DFT results

When monoclinic NiSeO4 in C2/c is calculated with r2SCAN+U, the electron density of states mass is 3.5 m_e, the effective density of conduction states at 300 K is 1.7e+20 per cm³, the distance to the next conduction band of its spin is 0.85 eV, the hole mass is 6.4 m_e, the hole density of states mass is 14 m_e and the effective density of valence states at 300 K is 1.3e+21 per cm³.